Simulation summary

According to HSE06 ΔSCF on r²SCAN+rVV10 geometries, a surface Al atom (bonded to F and 3 O, and to N of the adsorbate; 1.6 Å below the adsorbate-free surface's top heavy atom) beside intact adsorbed SiH(NMe2)3 on Al2O3 (amorphous, 7.2 surface F per nm²) (coverage 0.90 per nm²) (remark: its lab check passed, but had no case like this; one small patch, and a learned potential made the glass; the surface is metastable, as it has a lower form; its calibration, in a metal, may not carry over) has an Al 2p3/2 binding energy (referenced to the vacuum level of the adsorbate-free surface, calibrated to one measured line) of 81.56 eV.